Si–Si bond cleavage by water in the Si cluster model SiH(SiH₃)(OH)-SiH₃ in the aqueous phase, model with 3 extra explicit waters, reacting associatively in pure water by PBE0-D3(BJ)/SMD//B3LYP-D4 (remark: this method missed its lab check) → Δ‡G at 25 °C (greatest increase from the reactants or any preceding local minimum) 100.6 kJ mol⁻¹, lg(k/s⁻¹) per bond from Eyring theory in pure H2O at 25 °C -4.8
aqueous cleavage of the Si-Si bond of Si(BH3⁻)(SiH3)(OH)-SiH3 (a cluster model of silicon with boron) by water, direct reaction in pure water with 3 more waters included explicitly, no intermediate adduct by LC-ωPBE-D3(BJ)/SMD//B3LYP-D4 (remark: this method missed its lab check) → ΔG of the reactant complex vs. separated reactants (25 °C) 16.6 kJ mol⁻¹, Gibbs free energy of the first transition state (Si-O bond formation and Si-Si bond cleavage) relative to the separated reactants at 25 °C 126.5 kJ mol⁻¹, ΔG of the intermediate vs. separated reactants (bond broken, new group bound to the center, 25 °C) 106.4 kJ mol⁻¹, G(product complex) − G(separated reactants) at 25 °C -69.2 kJ mol⁻¹
tetragonal Li₂AgSn₂ in I4₁/amd, structure optimized with r2SCAN by r2SCAN + SOC → ρλ along the a axis at constant λ 20.5 ×10⁻¹⁶ Ω m², (ρ₀λ)_c, constant mean free path 30.9 ×10⁻¹⁶ Ω m², ρλ (constant λ, from direction-averaged σ) 23.1 ×10⁻¹⁶ Ω m²
Si(001)-(2×1) with all other surface sites capped by H, reaction Si2H6(g) → Si2H5* + H* (dissociative adsorption) at the two atoms of one dimer (bare Ge and bare Ge), cell cross-section 2.36 nm² parallel to the surface by ωB97M-V//r2SCAN+rVV10 (remark: not checked against measurements) → binding energy before reaction (negative if bound) -0.54 eV, reaction energy with the separated reactants as the zero of energy, to the product -2.02 eV